First-principles data

crystal & space group & system & functional & remark & calculated Eg [eV] & expt. \\
\hline
Zn2OS & Cm & - & GW (G0W0 from r²SCAN) & - & 2.36 & ZnO0.5S0.5 (alloy): band gap = 2.6 eV (films by pulsed laser deposition and ALD) \\
RbNaMgCl4 & I4mm & - & HSE06 hybrid DFT & - & 5.86 & - \\
FrLuSe2 & R-3m & +1.6% biaxial strain in the (10-10) plane & HSE06 hybrid DFT & - & 2.52 & - \\
Li2Al2Se3Te & C2 & - & HSE06 hybrid DFT & - & 3.54 & - \\
Nb2TiSiC4 & P3m1 & ε_[11-20] = +2.4%, uniaxial & r²SCAN+SOC & - & 0.00 & - \\
Sr2LaFeO6 & Fm-3m & on the lattice of Ba2LaFeO6 & evGW0@r²SCAN & - & 2.60 & - \\
Ta3Fe3Ni3AlGa2 & Imm2 & - & optB86b-vdW & - & 0.00 & - \\
CsRbLi2Te2 & P4mm & lattice parameters set to CsRbLi2Se2 values & optB88-vdW & - & 2.17 & - \\
BaTaRuAs2 & I-4m2 & - & r2SCAN meta-GGA & - & 0.00 & - \\
ZnHfN2 & I-42d & +2.4% (001) biaxial strain & r2SCAN meta-GGA & - & 2.58 & - \\
CaPr2S3 & P-3m1 & on the lattice of CaLu2S3 & r2SCAN meta-GGA & - & 0.00 & - \\
Ta3Mn3Ir3Al2Tl & Imm2 & - & rev-vdW-DF2 & doubtful: the gap is so narrow that the bands may be crossed or inverted & 0.13 & - \\
MoRu2Ni2 & I4mm & +1.5% shear, axes [001] and [110] & HSE06 hybrid DFT & - & 0.00 & - \\
CaMgAgY & F-43m & +3.6% uniaxial strain along [110], other dimensions held & HSE06 hybrid DFT & - & 0.00 & - \\
K2NbO3F & I4mm & - & r²SCAN+D3(BJ)-ATM & - & 2.14 & - \\
Cs2TeCl2Br4 & I4/mmm & - & DFT (PBEsol) & - & 2.00 & - \\